Simulation summary

ScPb2TaO6 (Amm2), -2% (001) biaxial strain
functional: r2SCAN
volume: 13.5 Å³ per atom